First-principles data

V at an Nb site in a-Ni60Nb40, arithmetic mean over sites | RPBE on r2SCAN geometries (remark: the same calculation in r2SCAN missed its lab check; a learned potential made the glass; only 2 sites gave a value; sites were chosen for an easy hop of the host's atom) | ΔEa vs Nb self-diffusion, vacancy hop (barrier difference − binding) 0.04 eV